With PET-OMAD-S (machine-learned potential), we obtain for the neutral $\mathrm{V_{Zr}}$ defect (next to 6 N) in C$_{3}$Ge$_{2}$N$_{3}$Zr$_{8}$ (P$\bar{3}$m1) (48-atom simulation cell, with respect to the elemental phases) a ΔE$_{f}$ of 4.01 eV. Calculations on the neutral $\mathrm{Ge_{Sn}}$ defect (next to 3 S and 3 Se) in GeSSe$_{3}$Sn (P3m1) (36-atom simulation cell, with respect to the elemental phases) with r²SCAN+D3(BJ) yield a ΔE$_{f}$ of 0.82 eV. Calculations on the neutral $\mathrm{Pd_{i}}$ defect in sodium palladium thallium fluoride NaPdTl$_{2}$F$_{6}$ (I4/mmm) (30-atom simulation cell, with respect to the elemental phases) with rev-vdW-DF2 (remark: doubtful: it includes the strain energy of another functional's geometry) yield a ΔE$_{f}$ of 2.30 eV. Calculations on the neutral $\mathrm{V_{Sc}}$ defect (site 4 of 6) in yttrium scandium indium nitride YSc$_{6}$InN$_{8}$ (R3m) (48-atom simulation cell, with respect to the elemental phases) with BEEF-vdW (remark: doubtful: it includes the strain energy of another functional's geometry) yield a ΔE$_{f}$ of 9.14 eV. Calculations on the neutral $\mathrm{V_{Bi}}$ defect in barium bismuth tantalum oxide Ba$_{2}$BiTaO$_{6}$ (R$\bar{3}$) (40-atom simulation cell, with respect to the elemental phases) with DFT (PBEsol) (remark: doubtful: the k-mesh, or the interpolation on it, may be too coarse) yield a ΔE$_{f}$ of 4.41 eV. Calculations on a neutral Ru vacancy in RuRh2Pt6 (C2/m) (36-atom cell, from the pure elements) with r²SCAN+D3(BJ)-ATM+SOC (remark: doubtful: it includes the strain energy of another functional's geometry) yield a ΔE$_{f}$ of 0.66 eV. Calculations on the neutral $\mathrm{V_{O}}$ defect (site 2 of 5) in cadmium tin oxide CdSn$_{7}$O$_{8}$ (Pmm2) (32-atom simulation cell, with respect to the elemental phases) with DFT-LDA (remark: doubtful: it includes the strain energy of another functional's geometry) yield a ΔE$_{f}$ of 3.29 eV. Calculations on the neutral $\mathrm{Cd_{Zn}}$ defect in magnesium cadmium zinc oxide MgCdZn$_{2}$O$_{4}$ (P$\bar{4}$2m) (32-atom simulation cell, with respect to the elemental phases) with DFT-LDA (remark: doubtful: it includes the strain energy of another functional's geometry) yield a ΔE$_{f}$ of 0.98 eV. With SevenNet-l3i5 (machine-learned potential), we obtain for the neutral $\mathrm{V_{S}}$ defect (site 1 of 3) in lead tin sulfide Pb$_{3}$SnS$_{4}$ (Pmn2$_{1}$) (32-atom simulation cell, with respect to the elemental phases) a ΔE$_{f}$ of 1.99 eV. With r2SCAN meta-GGA, we obtain for the neutral $\mathrm{Y_{Zn}}$ defect in Y$_{2}$CoZn intermetallic (P4/mmm) (32-atom simulation cell, with respect to the elemental phases) a ΔE$_{f}$ of 2.02 eV. Calculations on the neutral $\mathrm{V_{Hf}}$ defect (8-fold site) in hafnium nickel silicide Hf$_{2}$NiSi$_{2}$ (C2/m) (30-atom simulation cell, with respect to the elemental phases) with HSE06 hybrid DFT (remark: doubtful: it includes the strain energy of another functional's geometry) yield a ΔE$_{f}$ of 4.12 eV. Calculations on the neutral $\mathrm{In_{Zr}}$ defect (8-fold site) in Zr$_{5}$In$_{3}$ intermetallic (P6$_{3}$/mcm) (zirconium-rich, 32 atoms/cell) with DFT-LDA (remark: doubtful: it includes the strain energy of another functional's geometry) yield a ΔE$_{f}$ of 1.42 eV.